Calculated properties

With LAK ΔSCF on r²SCAN geometries, we obtain for a Zn atom (with a share of the trapped electrons; neighbours O at 1.99, 2.05 and 2.05 Å; nearest metal Zn at 2.51 Å; 4.37 Å from the defect) at interstitial H (charge -1; as a hydroxyl; nearest metals Zn at 2.5 Å, Ga at 2.5 Å, Zn at 2.5 Å, Ga at 2.7 Å and Zn at 3.0 Å) in amorphous 1:3:6 indium-gallium-zinc oxide (remark: not checked against measurements; a learned potential made the glass; metals trap two of the electrons, and in HSE06 such forms are almost never as stable as charge +1; includes a lasting rearrangement of the glass; without the cell's charged background, about 0.2 eV higher per unit of positive charge) a core-level Zn 2p binding-energy shift (relative to its element's mean in the defect-free film) of -0.02 eV. With HISS, we obtain for an N vacancy near the interface of Al2O3 on Al0.25Ga0.75N(0001) (1.5 Å into the Al0.25Ga0.75N from interface 1, the Ga face, (0001), of Al0.25Ga0.75N against Al2O3) (remark: one site in one model; a metastable level in HSE06; the same calculation in HSE06 missed its lab check) a transition level above valence band of Al0.25Ga0.75N (0/-1) of 3.88 eV. With HSE06, we obtain for the (Mg$_{\mathrm{Hf}}$–W$_{\mathrm{Hf}}$) defect complex in monoclinic hafnium oxide (#14) (in its lowest form at each charge) (remark: the supercell may bias an open shell's anisotropy; not checked against measurements) a change in formation energy at a hydrostatic volume change of -1.5% (charge -1, Fermi level at the valence band top) of -74 meV, a change in formation energy at a hydrostatic volume change of +1.5% (charge -1, Fermi level at the valence band top) of 90 meV, a change in formation energy at -2% biaxial strain in the (001) plane (charge -1, Fermi level at the valence band top) of -166 meV, a change in formation energy at +2% biaxial strain in the (001) plane (charge -1, Fermi level at the valence band top) of 126 meV, a change in formation energy at -1% strain under uniaxial stress along [100] (charge -1, Fermi level at the valence band top) of 9 meV and a change in formation energy at +1% strain under uniaxial stress along [100] (charge -1, Fermi level at the valence band top) of -6 meV. Calculations on an O vacancy (charge 0; 3.2 Å into the amorphous SiO2 from the interface; nearest its centre are Si at 1.3 Å, Si at 1.4 Å and O at 2.2 Å) in a stack of amorphous SiO$_2$ on an amorphous InGaZnO$_4$ substrate with PBEsol on HSE06 geometries (remark: atoms' shifts narrowly missed their lab check; one small model of the interface) yield an initial-state Si 2p binding-energy shift caused by the defect (one atom 1.3 Å from the defect's centre) of -0.13 eV, an initial-state Si 2p binding-energy shift caused by the defect (one atom 1.4 Å from the defect's centre) of -0.11 eV, an initial-state O 1s binding-energy shift caused by the defect (one atom 2.2 Å from the defect's centre) of 0.10 eV, an initial-state O 1s binding-energy shift caused by the defect (one atom 2.5 Å from the defect's centre, the 3rd highest in value of 3 sorts there) of -0.06 eV, an initial-state O 1s binding-energy shift caused by the defect (one atom 2.5 Å from the defect's centre, the 2nd highest in value of 3 sorts there) of 0.03 eV and an initial-state O 1s binding-energy shift caused by the defect (one atom 2.5 Å from the defect's centre, the highest in value of 3 sorts there) of 0.09 eV. With r²SCAN+rVV10//rev-vdW-DF2, we obtain for the reaction Ir(acac)(CO)$_2$* → Ir(CH$_3$C(O)CC(CH$_3$)O)(CO)$_2$* + H* on Ir(211) precovered with 2.2 B per nm² (1.82 nm² cell, acac: acetylacetonate) (remark: the same calculation in rev-vdW-DF2 missed its lab check on clean surfaces' barriers) an activation barrier from the adsorbed reactant of 0.88 eV and an energy of the transition state relative to the gas-phase reactant of -3.13 eV. With RPBE on r²SCAN geometries, we obtain for Ag on Si's site in TiSi2 (Cmcm) (the lowest of the inequivalent sites, rich limits set by the pure elements or spontaneous vacancies, ignoring other compounds) (remark: not checked against measurements) a solution energy (Ti-rich, Ag from bulk Ag) of 0.12 eV and a solution energy (Si-rich, Ag from bulk Ag) of 0.81 eV. Calculations on Cu substituting for Al at the Σ7 (321)[-111] symmetric tilt grain boundary in CsCl-type RuAl (1.0 solute atoms per nm²) with r²SCAN + Landauer transport (remark: this method missed its lab check on pure metals' clean boundaries; may not be converged) yield a specific resistance added to the clean boundary's of -0.050 fΩ m², a specific resistance of 1.07 fΩ m², a mean electron reflection probability of 59.4 % and a Landauer conductance per area of 0.5549 ×10¹⁵ S/m². Calculations on gaseous Bi(NH2) (name: amidobismuth) with binary-encounter-Bethe (BEB) theory on G0W0 levels//ωB97X-D3(BJ) (remark: not checked against measurements) yield an electron-impact ionization rate coefficient (Maxwellian electrons, kT = 2 eV) of 9.3e-16 m³/s, an electron-impact ionization rate coefficient (Maxwellian electrons, kT = 3 eV) of 4.9e-15 m³/s, an electron-impact ionization rate coefficient (Maxwellian electrons, kT = 5 eV) of 2.2e-14 m³/s and an electron-impact ionization rate coefficient (Maxwellian electrons, kT = 10 eV) of 8.1e-14 m³/s.